Computed values

rev-vdW-DF2 predicts that Sr15CaSb4As4 [Imm2, orthorhombic] has an electronic DOS in a window of about ±0.4 eV centered on the Fermi energy of 0.503 states/eV per atom.

PBEsol predicts that Ti3Ir2Ge3 [P-62m, hexagonal] has an electronic DOS in a window of about ±0.4 eV centered on the Fermi energy of 0.621 states/eV per atom.

r2SCAN gives a Sb-on-Ni substitution (Sb_Ni) in L12 Ni3Ge (16.7% Sb doping) an electronic DOS in a window of about ±0.4 eV centered on the Fermi energy of 0.584 states/eV per atom.

HSE06 gives a P-on-O substitution (P_O) in hexagonal zirconium(II) oxide (1 of 18 replaced) an electronic DOS in a window of about ±0.4 eV centered on the Fermi energy of 0.073 states/eV per atom.

HSE12s predicts that YCo4Sn2Ge4 [I-42m] has an electronic DOS in a window of about ±0.4 eV centered on the Fermi energy of 0.283 states/eV per atom.

r2SCAN gives Sr5Ga2 [C2/c, monoclinic] an electronic DOS in a window of about ±0.4 eV centered on the Fermi energy of 0.957 states/eV per atom.

r2SCAN+SOC predicts that ZrV3Mo2N6 [P3m1, trigonal] has an electronic DOS in a window of about ±0.4 eV centered on the Fermi energy of 0.516 states/eV per atom.

r2SCAN+rVV10 gives Al substituting for Co in CaCoGa4 [P21/m] (1 in 4) an electronic DOS in a window of about ±0.4 eV centered on the Fermi energy of 0.388 states/eV per atom.

r2SCAN gives a neutral Hf vacancy (site 1 of 2) in Hf2Zr2MoC5 [R3m] (30-atom cell) (remark: doubtful: the cells may differ in a second way, such as a distortion that only some of them made, so their differences needn't come from the stated change) an electronic DOS in a window of about ±0.4 eV centered on the Fermi energy of 0.350 states/eV per atom.

HSE06 gives neutral Au on the La site (Au_La) in La2Pd3AuSb4 [P-4m2, tetragonal] (30-atom supercell) an electronic DOS in a window of about ±0.4 eV centered on the Fermi energy of 0.293 states/eV per atom.

AM05 gives a Fe-on-Cr substitution (Fe_Cr) in HfCrAs [P31m, trigonal] (1 of 9 replaced) an electronic DOS in a window of about ±0.4 eV centered on the Fermi energy of 0.686 states/eV per atom, a spin polarisation in the vicinity of the Fermi level of 0.85 %, a net magnetic moment of the simulation cell (spin only) of 0.716 μ_B and a maximum atom-resolved spin moment of 1.124 μ_B.

PBEsol gives a neutral vacant Ca site (Va_Ca) in CaRuPd2Ga4 [R-3m, rhombohedral] (32-atom supercell) an electronic DOS in a window of about ±0.4 eV centered on the Fermi energy of 0.394 states/eV per atom.

r2SCAN+D3(BJ) predicts that Ta2PdSe6 [C2/m, monoclinic] has an electronic DOS in a window of about ±0.4 eV centered on the Fermi energy of 0.156 states/eV per atom.

HLE17 predicts that CuAsSe [Pnma] has an electronic DOS in a window of about ±0.4 eV centered on the Fermi energy of 0.086 states/eV per atom.

r2SCAN+rVV10 gives Ru3NiAl4 [Pmmm, orthorhombic] an electronic DOS in a window of about ±0.4 eV centered on the Fermi energy of 0.517 states/eV per atom.

LAK gives ScTiRu6B [F-43m] an electronic DOS in a window of about ±0.4 eV centered on the Fermi energy of 1.099 states/eV per atom.

vdW-DF-cx predicts that a neutral vacant Mo site (Va_Mo) in Ti6MoCu [I4/mmm, tetragonal] (32-atom supercell) has an electronic DOS in a window of about ±0.4 eV centered on the Fermi energy of 1.345 states/eV per atom.

PBEsol predicts that a Co-on-Ni substitution (Co_Ni) in VNi [P4/nmm, tetragonal] (1 of 16 replaced) has an electronic DOS in a window of about ±0.4 eV centered on the Fermi energy of 0.931 states/eV per atom.

r2SCAN predicts that Mo3RuIrPt [Amm2] has an electronic DOS in a window of about ±0.4 eV centered on the Fermi energy of 0.792 states/eV per atom.

rev-vdW-DF2 gives a neutral vacant Cu site (Va_Cu) in NbPtCu4 [F-43m, cubic] (24-atom supercell) (remark: doubtful: the average over energy may be far from the value at the Fermi level itself, and can even change the other way) an electronic DOS in a window of about ±0.4 eV centered on the Fermi energy of 0.473 states/eV per atom.

HSE06 gives a vanadium-on-Mo substitution in MoAl5 [R-3c, rhombohedral] (1 of 8 replaced) an electronic DOS in a window of about ±0.4 eV centered on the Fermi energy of 0.192 states/eV per atom.

PBEsol predicts that a P-on-Se substitution (P_Se) (next to 2 Sc and 4 Y) in YScSe2 [P4/mmm, tetragonal] (1 of 16 replaced) has an electronic DOS in a window of about ±0.4 eV centered on the Fermi energy of 0.571 states/eV per atom.

LDA gives an As-on-Ge substitution (As_Ge) in YNi2GeP [I4mm, tetragonal] (1 of 5 replaced) an electronic DOS in a window of about ±0.4 eV centered on the Fermi energy of 0.480 states/eV per atom.

r2SCAN+SOC predicts that MgIr3 [I4/mmm, tetragonal] has an electronic DOS in a window of about ±0.4 eV centered on the Fermi energy of 0.655 states/eV per atom.

OFR2 predicts that neutral Al on the Sb site (Al_Sb) (8-fold site) in Nb2AlSb3 [P-4m2, tetragonal] (24-atom supercell) has an electronic DOS in a window of about ±0.4 eV centered on the Fermi energy of 0.357 states/eV per atom.

PBEsol gives LaCu3O4 [Pm-3n] an electronic DOS in a window of about ±0.4 eV centered on the Fermi energy of 0.401 states/eV per atom.

AM05 predicts that Cr substituting for Pd in PdIn [Pm-3m] (1 in 16) has an electronic DOS in a window of about ±0.4 eV centered on the Fermi energy of 0.381 states/eV per atom, a spin polarisation in the vicinity of the Fermi level of -5.45 % and a maximum atom-resolved spin moment of 3.667 μ_B.

HSE06 predicts that a Ni-on-Au substitution (Ni_Au) in Sr5Au2Ag [Fmmm, orthorhombic] (1 of 8 replaced) has an electronic DOS in a window of about ±0.4 eV centered on the Fermi energy of 0.543 states/eV per atom.

HSE06 predicts that a neutral vacant Ta site (Va_Ta) (next to 8 Ta) in Ti2Ta5 [I4/mmm, tetragonal] (35-atom supercell) has an electronic DOS in a window of about ±0.4 eV centered on the Fermi energy of 1.048 states/eV per atom.

r2SCAN gives ordered Be2Hf0.5Zr0.5 [C2/m, monoclinic] an electronic DOS in a window of about ±0.4 eV centered on the Fermi energy of 0.562 states/eV per atom and an excess enthalpy over a mechanical mixture of P6/mmm Be2Hf and P6/mmm Be2Zr of 1.017 meV per atom.

LAK predicts that Ba4IrS6 [R-3c, rhombohedral] (remark: doubtful: the average over energy may be far from the value at the Fermi level itself, and can even change the other way) has an electronic DOS in a window of about ±0.4 eV centered on the Fermi energy of 0.621 states/eV per atom.

BEEF-vdW gives Sr2Zn4InAl3 [P-4m2, tetragonal] an electronic DOS in a window of about ±0.4 eV centered on the Fermi energy of 0.385 states/eV per atom.